Compound & System & Method & Remark & Core-level Ti 2p3/2 binding-energy shift (relative to Ti bonded to 4 I in gaseous titanium tetraiodide, after adding the adsorbate-free surface's work function) [eV] & Initial-state part of the Ti 2p3/2 shift (relative to Ti bonded to 4 I in gaseous titanium tetraiodide, after adding the adsorbate-free surface's work function) [eV] & Final-state (screening) part of the Ti 2p3/2 shift (relative to Ti bonded to 4 I in gaseous titanium tetraiodide, after adding the adsorbate-free surface's work function) [eV] \\
\hline
Ru(0001) with a quarter monolayer of atomic oxygen adsorbed at hcp hollows in a (2×2) arrangement & Ti atom (in ITi; bonded to I, and to 2 O and 2 Ru of the surface) of reacted TiI4 (split into ITi (on O and Ru) and 3 × I (on Ru)), at a coverage of 0.99/nm² & r²SCAN ΔSCF on r²SCAN+rVV10 geometries & not checked against measurements; other products may be lower; less sure for a transition metal in a compound & -3.10 & -1.11 & -1.99 \\